DFT results

1. (110) NiCu5 surface (space group #123), 5.3 Å film: DFT-PBE (remark: doubtful: it includes the strain energy of another functional's geometry) γ_surf 1.60 J/m^2
2. Cu (space group Fm-3m), (001) surface, 3.6 Å film: revPBE (remark: doubtful: it includes the strain energy of another functional's geometry) γ_surf 1.25 J/m^2; vs expt.: Cu (Fm-3m): mean surface energy 1.73 J/m²
3. (10-10) WMo2 surface (space group #164), 3.8 Å film: DFT-PBEsol γ_surf 3.31 J/m^2
4. (010) cobalt ditelluride surface (space group #58), 18.6 Å film: PET-MAD-S 1.6 (machine-learned potential) γ_surf 0.37 J/m^2
5. (11-20) GaAl7 surface (space group #166), 5.5 Å film: PET-MAD-S 1.6 (machine-learned potential) γ_surf 0.93 J/m^2
6. FeB-type HfSi (space group Pnma), (100) surface, 3.4 Å film: DFT (LDA) (remark: doubtful: it includes the strain energy of another functional's geometry) γ_surf 2.82 J/m^2
7. (010) monoclinic copper germanium sulphide surface (space group #9), 11.1 Å film: DFT-PBEsol γ_surf 0.50 J/m^2
8. (110) TiTaNb2C4 surface (space group #99), 4.4 Å film: DFT-r2SCAN γ_surf 1.80 J/m^2
9. (100) PdNi5 surface (space group #12), 7.5 Å film: MEAM (force field) γ_surf 1.89 J/m^2
10. (110) TiFe surface (space group #221), 12.4 Å film: DFT-r2SCAN γ_surf 2.93 J/m^2
11. (100) marcasite-type copper diselenide surface, 12.4 Å film: SevenNet-l3i5 (machine-learned potential) γ_surf 0.21 J/m^2
12. (11-20) CdHgSeTe surface (space group #156), 6.8 Å film: r2SCAN+rVV10 (remark: doubtful: it includes the strain energy of another functional's geometry) γ_surf 0.29 J/m^2
13. (010) WMo2AlN4 surface (space group #8), 7.7 Å film: DFT-PBE γ_surf 1.25 J/m^2
14. Ta3V2C5 (space group Immm), (001) surface, 23.0 Å film: DFT-PBEsol γ_surf 3.83 J/m^2
15. (001) monoclinic InGaO3 surface (space group #12), 11.8 Å film: MACE-MPA-0 (machine-learned potential) γ_surf 1.25 J/m^2
16. (010) NbVP2 surface (space group #44), 6.6 Å film: DFT-PBE γ_surf 2.17 J/m^2
17. (010) MgZnO2 surface (space group #12), 7.5 Å film: rigid-ion Morse (force field) γ_surf 1.98 J/m^2
18. (100) hafnium zirconate surface (space group #65), 10.2 Å film: DFT-PBE γ_surf 1.14 J/m^2
19. TaWMoP3 (space group Amm2), (010) surface, 6.5 Å film: DFT-r2SCAN (remark: doubtful: it includes the strain energy of another functional's geometry) γ_surf 2.49 J/m^2
20. (11-20) KNaI2 surface (space group #166), 7.1 Å film: PBE+D4 (remark: doubtful: it includes the strain energy of another functional's geometry) γ_surf 0.24 J/m^2
21. (001) lithium aluminium oxide surface (space group #92), 7.8 Å film: revTPSS (remark: doubtful: it includes the strain energy of another functional's geometry) γ_surf 1.68 J/m^2
22. (001) magnesium metasilicate surface (space group #12), 16.5 Å film: DFT (LDA) (remark: doubtful: it includes the strain energy of another functional's geometry) γ_surf 2.01 J/m^2
23. wurtzite AlN (space group P63mc), (10-10) surface, 5.4 Å film: SevenNet-0+D3(BJ) (machine-learned potential) γ_surf 2.39 J/m^2
24. (100) Si2CN4 surface (space group #41), 5.5 Å film: DFT (LDA) (remark: doubtful: it includes the strain energy of another functional's geometry) γ_surf 1.54 J/m^2